PET-MAD-S 1.6 (machine-learned potential) gives ordered Hg0.2Zn0.8S0.2Te0.8 [R3m] (+0.5% axial strain in the [1-100] direction) (remark: without LO-TO splitting) a highest phonon wavenumber at q = 0 (without LO–TO splitting) of 295 cm⁻¹.
BEEF-vdW gives CaMgBi [I4/mmm] (remark: without LO-TO splitting) a highest phonon wavenumber at q = 0 (without LO–TO splitting) of 220 cm⁻¹.
SG4 gives ordered Mg0.25Hg0.75Te [P-43m] (remark: without LO-TO splitting) a highest phonon wavenumber at q = 0 (without LO–TO splitting) of 243 cm⁻¹.
PET-MAD-S 1.6 (machine-learned potential) gives Cu2HgGeS2Te2 [Fmm2] (remark: without LO-TO splitting) a highest phonon wavenumber at q = 0 (without LO–TO splitting) of 302 cm⁻¹.
DFT (PBEsol) gives lead metatantalate [P4/mmm] (remark: without LO-TO splitting) a highest phonon wavenumber at q = 0 (without LO–TO splitting) of 875 cm⁻¹.
MACE-MPA-0 (machine-learned potential) predicts that tantalum diboride [Pmmn] (remark: without LO-TO splitting) has a highest phonon wavenumber at q = 0 (without LO–TO splitting) of 613 cm⁻¹.
PET-OMAD-S (machine-learned potential) predicts that TiIrRhCu [Pmmm] (remark: without LO-TO splitting) has a highest phonon wavenumber at q = 0 (without LO–TO splitting) of 233 cm⁻¹.
DFT (r2SCAN) gives Pd2AgGa2 [P-3m1] (remark: without LO-TO splitting) a highest phonon wavenumber at q = 0 (without LO–TO splitting) of 221 cm⁻¹.
hybrid DFT (HSE06) gives PdO2F [C2221] (remark: without LO-TO splitting) a highest phonon wavenumber at q = 0 (without LO–TO splitting) of 1167 cm⁻¹.
HISS gives ordered Cd2Ta0.5Nb0.5N3 [C2] (remark: without LO-TO splitting) a highest phonon wavenumber at q = 0 (without LO–TO splitting) of 819 cm⁻¹.
hybrid DFT (HSE06) predicts that SrGa2Bi [P4/mmm] (using the SrSn2Bi cell parameters) (remark: without LO-TO splitting) has a highest phonon wavenumber at q = 0 (without LO–TO splitting) of 123 cm⁻¹.
hybrid DFT (HSE06) gives CsRbHOCl [P1] (+1.5% (001) biaxial strain, out-of-plane dimension fixed) (remark: doubtful: the cell may not be fully relaxed; without LO-TO splitting) a highest phonon wavenumber at q = 0 (without LO–TO splitting) of 3851 cm⁻¹.